Simulation summary

When a neutral yttrium monovacancy (site 2 of 2) in tetragonal La₁₂Y₃Sc (#123) (periodic cell with 32 atoms) is calculated with DFT (r2SCAN), the average displacement of first-nearest-neighbor atoms away from the defect site is -0.077 angstrom and the largest host-atom relaxation distance is 1.182 angstrom. We ran DFT (r2SCAN) on a neutral cobalt monovacancy (site 2 of 3) in orthorhombic Ru₃Co₃Ge₂Si₄ (#38) (periodic cell with 36 atoms) and found that its average displacement of first-nearest-neighbor atoms away from the defect site is -0.034 angstrom and its largest host-atom relaxation distance is 0.153 angstrom. We ran DFT (r2SCAN) on a neutral titanium monovacancy in tetragonal TiRuAl₅ (#123) (periodic cell with 28 atoms) and found that its average displacement of first-nearest-neighbor atoms away from the defect site is -0.014 angstrom and its largest host-atom relaxation distance is 0.041 angstrom. We ran DFT (r2SCAN) on a neutral palladium monovacancy (next to 2 Fe and 10 Pd) in cubic FePd₇ (#225) (periodic cell with 32 atoms) and found that its average displacement of first-nearest-neighbor atoms away from the defect site is -0.054 angstrom and its largest host-atom relaxation distance is 0.067 angstrom. When a neutral K vacancy (site 1 of 2) in KFeSSe (P2) (48-atom cell) is calculated with DFT (r2SCAN), the average displacement of first-nearest-neighbor atoms away from the defect site is 0.059 angstrom and the largest host-atom relaxation distance is 0.231 angstrom. When a neutral aluminum antisite on the gallium site (site 2 of 2) in orthorhombic ordered Ga₀.₇₅Al₀.₂₅As (#25) (periodic cell with 32 atoms) is calculated with DFT-PBEsol, the average displacement of first-nearest-neighbor atoms away from the defect site is -0.005 angstrom and the largest host-atom relaxation distance is 0.005 angstrom. We ran DFT (r2SCAN) on a neutral iron antisite on the gallium site in trigonal Fe₆Ga₂B (#157) (periodic cell with 27 atoms) and found that its average displacement of first-nearest-neighbor atoms away from the defect site is -0.004 angstrom and its largest host-atom relaxation distance is 0.092 angstrom. When a neutral hafnium monovacancy (site 3 of 3) in monoclinic ordered Hf₀.₃₇₅Zr₀.₅Ti₀.₁₂₅N (#8) (periodic cell with 48 atoms) is calculated with DFT (r2SCAN), the average displacement of first-nearest-neighbor atoms away from the defect site is 0.103 angstrom and the largest host-atom relaxation distance is 0.110 angstrom. When a neutral barium monovacancy (next to 3 O and 3 S) in trigonal Ba₃OS₂ (#164) (periodic cell with 24 atoms) is calculated with DFT (r2SCAN), the average displacement of first-nearest-neighbor atoms away from the defect site is 0.220 angstrom and the largest host-atom relaxation distance is 0.364 angstrom. We ran DFT (r2SCAN) on a neutral copper monovacancy (site 2 of 5) in orthorhombic SrMgCu₁₀ (#47) (periodic cell with 24 atoms) and found that its average displacement of first-nearest-neighbor atoms away from the defect site is 0.044 angstrom and its largest host-atom relaxation distance is 0.076 angstrom. We ran rVV10 on a neutral Bi vacancy in Bi2Sb2SeTe5 (C2/m) (30-atom cell) and found that its average displacement of first-nearest-neighbor atoms away from the defect site is 0.005 angstrom and its largest host-atom relaxation distance is 0.480 angstrom. When a neutral Se-on-Pt antisite (site 2 of 2) in TiPt4Se10 (P-3m1) (45-atom cell) is calculated with r2SCAN+D3(BJ), the average displacement of first-nearest-neighbor atoms away from the defect site is 0.131 angstrom and the largest host-atom relaxation distance is 0.150 angstrom. We ran DFT (r2SCAN) on a neutral Ti vacancy in TiMnO4 (Cccm) (36-atom cell) and found that its average displacement of first-nearest-neighbor atoms away from the defect site is 0.098 angstrom and its largest host-atom relaxation distance is 0.250 angstrom. When a neutral molybdenum antisite on the niobium site (next to 6 Se) in orthorhombic NbMoSSe₃ (#25) (periodic cell with 24 atoms) is calculated with r2SCAN+D3(BJ), the average displacement of first-nearest-neighbor atoms away from the defect site is -0.038 angstrom and the largest host-atom relaxation distance is 0.049 angstrom. We ran DFT (r2SCAN) on a neutral ruthenium monovacancy in tetragonal MgSc₂Ru₄Al (#123) (periodic cell with 32 atoms) and found that its average displacement of first-nearest-neighbor atoms away from the defect site is 0.014 angstrom and its largest host-atom relaxation distance is 0.096 angstrom. When a neutral gallium antisite on the aluminum site (site 1 of 3) in monoclinic In₂Ga₂Al₃N₇ (#8) (periodic cell with 28 atoms) is calculated with hybrid DFT (HSE06), the average displacement of first-nearest-neighbor atoms away from the defect site is 0.049 angstrom and the largest host-atom relaxation distance is 0.054 angstrom. We ran r2SCAN+D3(BJ) on a neutral arsenic antisite on the iodine site in monoclinic TeAsI (#11) (periodic cell with 24 atoms) and found that its average displacement of first-nearest-neighbor atoms away from the defect site is -0.356 angstrom and its largest host-atom relaxation distance is 0.438 angstrom. When a neutral H vacancy in LiOH (P4/nmm) (24-atom cell) is calculated with HSE06+D3, the average displacement of first-nearest-neighbor atoms away from the defect site is 0.088 angstrom and the largest host-atom relaxation distance is 0.088 angstrom. When a neutral tantalum monovacancy (next to 4 Ru and 4 Ta) in cubic Ta₃Ru (#225) (periodic cell with 32 atoms) is calculated with DFT (r2SCAN), the average displacement of first-nearest-neighbor atoms away from the defect site is -0.062 angstrom and the largest host-atom relaxation distance is 0.187 angstrom. When a neutral As vacancy (site 1 of 2) in Ga6SbAs5 (P31m) (36-atom cell) is calculated with DFT (r2SCAN), the average displacement of first-nearest-neighbor atoms away from the defect site is -0.198 angstrom and the largest host-atom relaxation distance is 0.440 angstrom. When a neutral silicon monovacancy (site 2 of 2) in tetragonal MgBeSi₂As₄ (#82) (periodic cell with 64 atoms) is calculated with DFT (r2SCAN), the average displacement of first-nearest-neighbor atoms away from the defect site is 0.004 angstrom and the largest host-atom relaxation distance is 0.091 angstrom. We ran hybrid DFT (HSE06) on a neutral sulfur monovacancy (site 5 of 6) in rhombohedral Cd₄Zn₃S₆Se (#160) (periodic cell with 42 atoms) and found that its average displacement of first-nearest-neighbor atoms away from the defect site is -0.123 angstrom and its largest host-atom relaxation distance is 0.662 angstrom. When a neutral zirconium antisite on the hafnium site (next to 5 Hf, 4 Pd and 4 Zr) in tetragonal ordered Hf₁.₅Zr₀.₅Pd (#99) (periodic cell with 24 atoms) is calculated with DFT (r2SCAN), the average displacement of first-nearest-neighbor atoms away from the defect site is 0.013 angstrom and the largest host-atom relaxation distance is 0.028 angstrom. When a neutral cobalt monovacancy (next to 9 Co and 3 Ni) in trigonal Co₂NiCu (#156) (periodic cell with 36 atoms) is calculated with DFT-PBEsol, the average displacement of first-nearest-neighbor atoms away from the defect site is -0.022 angstrom and the largest host-atom relaxation distance is 0.040 angstrom.